Computed values

[RPBE//rev-vdW-DF2] RhCl(CO) adsorbed on Rh(211) precovered with 5.6 CO per nm², 1.07 nm² cell (remark: the same calculation in rev-vdW-DF2 missed its lab check on clean surfaces; an adsorbed state may be short-lived): formation energy (against Rh(s), CH4(g), H2O(g), HCl(g) and H2(g)) = 1.46 eV, change in adsorption energy from the clean surface (positive if weaker) = 1.03 eV
[RPBE//rev-vdW-DF2] SiH2CH3 adsorbed on Si-terminated CoSi2(111) precovered with 2.7 Me-amd per nm², 1.49 nm² cell, Me-amd: N,N'-dimethylacetamidinate (remark: the same calculation in rev-vdW-DF2 missed its lab check on clean surfaces; an adsorbed state may be short-lived; the layer has a lower arrangement that the search missed): formation energy (against CH4(g), SiH4(g) and H2(g)) = 0.36 eV
[HSE06 hybrid DFT] O interstitial near the amorphous HfO2/amorphous In3GaZn2O8 interface, 4.3 Å into the amorphous In3GaZn2O8 from interface 2, bonded to 1 In + 2 O at charge +2, bonded to 3 In + 1 Zn at charge -2, Fermi level at the VBM of amorphous In3GaZn2O8, against O2 molecules (remark: one site in one model; includes a wider rearrangement of the stack; not converged with the cell's size; not checked against measurements): formation energy (charge -1) = 2.98 eV, formation energy (charge -2) = 3.85 eV
[HSE06 (relaxed in HSE06)] a-In-Ga-O (In:Ga = 3:1) containing an O_i defect, at a site where it rests at charge 0 as a peroxide ion, with O bonded to In at 2.09 Å, In at 2.23 Å, and O bonded to In at 2.20 Å, In at 2.22 Å, Fermi level at the conduction band minimum, against ½O2 (remark: a learned potential made the glass; not checked against measurements, and a related check on crystals missed; one site in one model): formation energy (charge -2) = -0.22 eV
[HISS] interstitial Si near the interface of SiO2 on Si(001) (model 3), 0.2 Å into the amorphous SiO2 from interface 1, bonded to 2 O + 2 Si at charge +2, bonded to 1 O + 2 Si at charge 0, Fermi level at the VBM of Si, against Si (remark: one site in one model; the defect moves or rebonds away from this site; its depth differs with its charge; not checked against measurements): formation energy (charge +1) = 2.02 eV
[HISS] V_N defect in the interface region of Al2SiO5 on GaN(0001), 6.1 Å into the GaN from interface 2, the N face, (000-1), of GaN against Al2SiO5, at a site bonded to 4 Ga, Fermi level at the VBM of GaN, against N2 molecules (remark: one site in one model; not checked against measurements): formation energy (charge +2) = -0.59 eV, formation energy (charge +1) = 0.61 eV, formation energy (charge 0) = 4.68 eV, formation energy (charge -1) = 8.39 eV
[RPBE//rev-vdW-DF2] Hf(CH3O)(MeCp)2 adsorbed on Si-terminated HfSi(210) (axes b < c < a) (remark: the same calculation in rev-vdW-DF2 missed its lab check): formation energy (against Hf(s), CH4(g), H2O(g) and H2(g)) = 12.87 eV
[HISS] one H atom captured in an O vacancy in a-InGaSnO_x (In:Ga:Sn = 1:1:1), mean over sites, Fermi level at the conduction band minimum, against ½O2 and ½H2 (remark: a learned potential made the glass; not checked against measurements; some of its traps are shallow in r2SCAN, and may ionise in a larger cell; at some sites another trap is over 1 eV lower): formation energy (charge -1) = 4.86 eV
[r2SCAN meta-GGA] Sc on Hf's site near the interface of monoclinic HfO2(001) on amorphous SiO2, 1.1 Å into the monoclinic HfO2 from interface 2, at a site bonded to 7 O, Fermi level at the VBM of monoclinic HfO2, against hcp Sc and hcp Hf (remark: one site in one model; not checked against measurements): formation energy (charge +1) = 2.38 eV, formation energy (charge 0) = 2.64 eV, formation energy (charge -1) = 3.30 eV
[HISS] near-interfacial oxygen vacancy in the Al2O3/Si(001) system, 6.7 Å into the amorphous Al2O3 from interface 2, the lower (001) face of Si against Al2O3, at a site bonded to 3 Al, Fermi level at the VBM of Si, against O2 molecules (remark: one site in one model; a lower structure may be missing; not checked against measurements): formation energy (charge +2) = 4.55 eV
[r2SCAN+rVV10//rev-vdW-DF2] CCHCC* on Al/Ru-terminated RuAl(110) (remark: the same calculation in rev-vdW-DF2 missed its lab check; the slab's lower magnetic state isn't used): formation energy (against CH4(g) and H2(g)) = 5.69 eV
[HSE06 hybrid DFT] Sn replacing Ga near the interface of an amorphous HfO2 layer on amorphous InGa3Zn2O8, 0.4 Å into the amorphous InGa3Zn2O8 from interface 2, at a site bonded to 4 O, Fermi level at the VBM of amorphous InGa3Zn2O8, against grey Sn and α-Ga (remark: one site in one model; a hybrid's energy for a metal is a doubtful reference; not checked against measurements): formation energy (charge +1) = -0.66 eV, formation energy (charge 0) = 2.73 eV